Simulation summary

DFT-PBEsol gives the GaSb-I(110) surface (6.5-Å-thick slab) a ⟨dNN⟩ of 2.645 angstrom, a film thickness (nucleus to nucleus) of 4.851 angstrom and a separation of the closest pair of atoms of 2.637 angstrom.